ordered GeSe0.25S0.75 (P-1), Cr interstitial defect, alloy with ordered site occupancies / r2SCAN+rVV10 / Bader charge of the Cr atom (defect charge +3) 1.14 e / Bader charge of the Cr atom (defect charge +2) 1.13 e / Bader charge of the Cr atom (defect charge +1) 0.91 e / Bader charge of the Cr atom (defect charge 0) 0.94 e / Bader charge of the Cr atom (defect charge -1) 0.97 e
one H2 molecule on free-standing pristine monolayer 1H-WS2 / r2SCAN+rVV10 (remark: r2SCAN+rVV10 missed its lab check on the few such cases measured; assumes that the spin changes freely; the gas bonds to the opening on its way, and may stay there; the molecule splits and forms again on the way) / barrier to pass through the sheet from its physisorption well 5.33 eV